1. monoclinic hafnium oxide (No. 14), point defect Ir(i), spin state with total moment 1 μB for defect charge +4 and 0 μB for defect charge +3: DD-r²SCAN (remark: an unsure charge correction; the host also self-traps holes; such barriers missed their lab check, and real ones can be far lower) ΔE_b for hole capture, q = +3 (classical, from potential energy curves along the configuration coordinate) 0.03 eV, Marcus-theory energy barrier to hole capture, initial charge +3 0.03 eV